DFT-PBEsol gives TiNb2Ga2 in P4/mbm a volume of 16 Å³ per atom.

DFT-PBEsol predicts that Ho2SbO2 in I4/mmm has a volume of 19 Å³ per atom.

PET-MAD-S 1.6 (machine-learned potential) predicts that ZrHfPd2 in Cmmm has a volume of 19 Å³ per atom.

PET-OMat-S (machine-learned potential) predicts that La6Ni4N6Sb3P in Amm2 has a volume of 18 Å³ per atom.

DFT-HSE06 gives Al3GaSb2As2 in Amm2 a volume of 27 Å³ per atom.

SevenNet-l3i5 (machine-learned potential) predicts that PtPd2Ge4 in R-3m has a volume of 18 Å³ per atom.

DFT-r2SCAN gives cesium mercury gallium selenide (CsHg2GaSe4) in I222 a volume of 33 Å³ per atom.

DFT-PBEsol gives the Pt-Pd-Ag compound PtPd2Ag6 in C2/m a volume of 16 Å³ per atom.